Crystal; Space group; System; Method; Remark; Result
Ag₇Sn; Fm3̄m, no. 225; ε_biax = +1.5% in the (111) plane; HSE06 hybrid DFT; -; "density of states within about 0.2 eV of the Fermi level 0.265 states/eV per atom; energy relative to the unstrained cell 3.432 meV/atom; mean in-plane stress, positive in tension 1.932 GPa"
PdZnZr₂; P4/mmm, no. 123; -; DFT (PBEsol); -; "resistivity times mean free path, ρλ (in the basal plane) 12.11 10⁻¹⁶ Ω m²; resistivity times mean free path, ρλ (along c) 9.040 10⁻¹⁶ Ω m²; Poisson's ratio (Hill average) 0.387; longitudinal speed of sound in a polycrystal 4.670 km/s; transverse speed of sound in a polycrystal 2.007 km/s; elastic Debye temperature 257.9 K"
Cd₃Hg₂S₂Te₃; Imm2, no. 44; -; DFT (PBEsol); without LO-TO splitting; highest zone-center phonon 244 cm⁻¹
AsNb₂; I4/mmm, no. 139; -; HSE06 hybrid DFT; -; density of states within about 0.2 eV of the Fermi level 0.531 states/eV per atom